Calculated properties

r2SCAN gives the (101) Ti$_5$Te$_4$ surface in I4/m, No. 87 (3.4 Å thick film) a specific surface energy of 1.0 J/m².

LDA predicts that the (010) surface of ZrTiGe2O8 in Cmm2 (9.8 Å film) (remark: doubtful: it includes the strain energy of another functional's geometry) has a specific surface energy of 1.1 J/m².

HSE06 predicts that the (11$\bar{2}$0) Sc$_4$NiCu$_2$Ga surface in R$\bar{3}$m, No. 166 (9.1 Å thick film) (remark: doubtful: it includes the strain energy of another functional's geometry) has a specific surface energy of 1.3 J/m².

HISS+SOC gives the (100) ZrPd$_2$Cu surface in Pmmn, No. 59 (9.1 Å thick film) (remark: doubtful: it includes the strain energy of another functional's geometry) a specific surface energy of 1.7 J/m².

r2SCAN+rVV10 predicts that the (11$\bar{2}$0) CdGeTeO$_6$ surface in P312, No. 149 (10.1 Å thick film) has a specific surface energy of 1.7 J/m².

HSE06 predicts that the (110) Cs$_2$NaScH$_6$ surface in Fm$\bar{3}$m, No. 225 (6.3 Å thick film) has a specific surface energy of 0.3 J/m².

TM gives the (0001) surface of Sc3Zr in P63/mmc (5.1 Å film) (remark: doubtful: it includes the strain energy of another functional's geometry) a specific surface energy of 1.5 J/m².

BEEF-vdW gives the (100) Bi$_2$O$_2$Se surface in C2/c, No. 15 (8.3 Å thick film) (remark: doubtful: it includes the strain energy of another functional's geometry) a specific surface energy of 0.2 J/m².

HISS gives the (10$\bar{1}$0) Ca$_6$Sn$_2$O surface in P$\bar{3}$m1, No. 164 (11.9 Å thick film) (remark: doubtful: it includes the strain energy of another functional's geometry) a specific surface energy of 0.8 J/m².

r2SCAN+SOC gives the (001) Pd$_2$Ge$_3$ surface in Pnma, No. 62 (6.3 Å thick film) (remark: doubtful: it includes the strain energy of another functional's geometry) a specific surface energy of 1.0 J/m².

PBEsol gives the (10$\bar{1}$0) CdCN$_2$ surface in R$\bar{3}$m, No. 166 (6.1 Å thick film) a specific surface energy of 0.7 J/m².

HSE06 predicts that the (0001) IrPd$_3$As$_8$ surface in R$\bar{3}$, No. 148 (6.9 Å thick film) (remark: doubtful: it includes the strain energy of another functional's geometry) has a specific surface energy of 1.4 J/m².

WC predicts that the (110) In$_2$SnSe surface in I$\bar{4}$2d, No. 122 (4.5 Å thick film) (remark: doubtful: it includes the strain energy of another functional's geometry) has a specific surface energy of 0.3 J/m².

r2SCAN+rVV10 gives the (111) Ir$_6$Al$_2$B surface in Fm$\bar{3}$m, No. 225 (13.6 Å thick film) a specific surface energy of 2.7 J/m².

HSE06 predicts that the (100) Sc$_2$S surface in P4/nmm, No. 129 (10.8 Å thick film) (remark: doubtful: it includes the strain energy of another functional's geometry) has a specific surface energy of 1.2 J/m².

rev-vdW-DF2 gives the (110) Nb$_4$Mo$_3$Cr surface in P4/mmm, No. 123 (11.2 Å thick film) (remark: doubtful: it includes the strain energy of another functional's geometry) a specific surface energy of 2.8 J/m².

PBEsol gives the (110) TiV$_5$ surface in C2/m, No. 12 (3.6 Å thick film) a specific surface energy of 2.8 J/m².

MACE-MPA-0 (machine-learned potential) predicts that the (010) surface of α-OsP4 in P21/c (14.0 Å film) has a specific surface energy of 1.4 J/m².

r2SCAN gives the (11$\bar{2}$0) Zr$_2$Zn$_2$GaAl surface in P$\bar{6}$m2, No. 187 (4.3 Å thick film) a specific surface energy of 1.6 J/m².

PET-OMat-S (machine-learned potential) predicts that the (101) surface of NbPd2Al3 in P4/mmm (11.3 Å film) has a specific surface energy of 1.6 J/m².

HISS predicts that the (001) MnCo$_4$Ge$_6$ surface in I$\bar{4}$2m, No. 121 (4.3 Å thick film) (remark: doubtful: it includes the strain energy of another functional's geometry) has a specific surface energy of 1.2 J/m².

PBEsol gives the (001) surface of BaCu2Se2 in Pnma (16.0 Å film) a specific surface energy of 0.7 J/m².

HSE06 gives the (11$\bar{2}$0) RaPbTeO$_6$ surface in P312, No. 149 (5.5 Å thick film) a specific surface energy of 0.8 J/m².

r2SCAN gives the (100) Sc$_2$In$_2$GaN$_5$ surface in C2/m, No. 12 (18.4 Å thick film) a specific surface energy of 2.8 J/m².

PBEsol predicts that the (010) Cd$_3$SeTe$_2$ surface in Cc, No. 9 (20.2 Å thick film) has a specific surface energy of 0.3 J/m².

PET-MAD-S 1.6 (machine-learned potential) predicts that the (010) Ga$_2$SeTe$_2$ surface in Cc, No. 9 (14.0 Å thick film) has a specific surface energy of 0.5 J/m².

PBEsol gives the (010) ordered K$_{0.6}$Na$_{0.4}$I surface in Immm, No. 71 (13.7 Å thick film) a specific surface energy of 0.1 J/m².

AM05 predicts that the (100) surface of Fe2RhAu in I4/mmm (3.8 Å film) (remark: doubtful: it includes the strain energy of another functional's geometry) has a specific surface energy of 2.3 J/m².

r2SCAN+rVV10 gives the (100) surface of LaRuCoB2 in I-4m2 (11.3 Å film) a specific surface energy of 2.5 J/m².

r2SCAN gives the (001) La$_3$RhSe$_2$ surface in I4/mmm, No. 139 (8.9 Å thick film) a specific surface energy of 0.4 J/m².

PBEsol gives the (11-20) surface of La2CuSi in R3m (4.2 Å film) a specific surface energy of 1.1 J/m².

SevenNet-l3i5 (machine-learned potential) predicts that the (010) Zr$_2$Co$_2$Al surface in Immm, No. 71 (7.8 Å thick film) has a specific surface energy of 2.0 J/m².